Simulation summary

With vdW-DF, we obtain for a 2D form of In1 S2 Sb3 Te4 (space group P1, No. 1) (2-layer) a directionally averaged hole effective mass (harmonic mean) of 0.264 m0. With HSE, we obtain for a slab cut parallel to the (001) plane of F1 N1 Sr2 (~13 Å thick) a calculated minimum direct band gap of 1.677 eV. With r2SCAN+D3(BJ)-ATM, we obtain for the As1 S1 Sc2 (11-20) surface (space group R-3m, No. 166) (9.3 Å thin film) an average DOS within approximately ±0.2 eV of the Fermi level of 0.469 states/eV per atom. With vdW-DF3-opt1, we obtain for Mg1 Pd1 Rh1 Sc1 (space group F-43m, No. 216) an average DOS within approximately ±0.2 eV of the Fermi level of 0.508 states/eV per atom and a ⟨v$_{F}$⟩ of 4.172 10⁵ m/s. With r²SCAN, we obtain for Ca1 Ga5 Pd1 Pt1 (space group Imm2, No. 44) a lattice parameter a of 3.984 Å, a b lattice parameter of 7.337 Å, a c of 9.921 Å, a volumetric mass density of 7.904 g/cm3, a nearest-neighbor distance averaged over all atoms of 2.558 Å and a minimum distance between any two atoms of 2.409 Å. Calculations on Ge1 O8 Sc4 (space group C2/m, No. 12) with DFT-LDA yield an effective mass of electrons of 0.86 m0. With GGA-PBEsol, we obtain for Ag4 Cd8 Cl1 S15 Tl4 (space group Cm, No. 8) a calculated largest gap near E$_{F}$ of 0.472 eV and a calculated E$_{LUMO}$ − E$_{HOMO}$ of 0.000 eV. With SG4, we obtain for the B1 C1 U1 (100) surface (space group Cmcm, No. 63) (7.2 Å thin film) an average DOS within approximately ±0.2 eV of the Fermi level of 1.439 states/eV per atom. With GGA-PBEsol, we obtain for a slab cut parallel to the (100) plane of Ag1 Ba1 Sb1 (ca. 7 Å thick, in the ordered crystal's own setting) a workfunction of 3.30 eV. Experimentally, undoped TiO2 (rutile, P42/mnm) has a band gap of 3.0 eV (direct). Calculations on the point defect $\mathrm{Re_{Ti}}$ in rutile (TiO$_{2}$) (1 out of 16) with GW (G0W0 from r2SCAN) (remark: doubtful) yield a calculated largest gap near E$_{F}$ of 1.531 eV. With HSE, we obtain for the neutral point defect $\mathrm{V_{Rb}}$ (next to 1 Au and 5 Br) in Au1 Br3 Rb4 (space group Cmmm, No. 65) (simulation box of 32 atoms) a calculated largest gap near E$_{F}$ of 3.524 eV, a calculated E$_{LUMO}$ − E$_{HOMO}$ of 0.082 eV, a total magnetic moment per cell of 1 μ_B and a maximum local spin moment of 0.376 μ_B. Calculations on Au3Al3SeS5 (space group Cm) with r²SCAN yield a K$_{0}$ of 84 GPa. Calculations on the point defect $\mathrm{Si_{As}}$ (site 3 of 4) in As4 Ga3 In3 P2 (space group P1, No. 1) (1 out of 8) with r²SCAN yield a ΔE$_{sub}$ of 1.62 eV. With GGA-PBEsol, we obtain for the neutral point defect $\mathrm{V_{Cu}}$ (site 1 of 4) in Au2 Bi3 Cu4 Sn3 (space group P3m1, No. 156) (simulation box of 36 atoms) an average DOS within approximately ±0.4 eV of the Fermi level of 0.418 states/eV per atom. With r2SCAN+rVV10, we obtain for the point defect $\mathrm{Li_{Sb}}$ in α-Sb$_{2}$Te$_{3}$ (1 out of 14) a ΔE$_{sub}$ of -0.99 eV. With r2SCAN+D3(BJ)-ATM, we obtain for the C2 Ga1 S1 Ti4 (11-20) surface (space group P-6m2, No. 187) (7.8 Å thin film) an average DOS within approximately ±0.2 eV of the Fermi level of 0.572 states/eV per atom.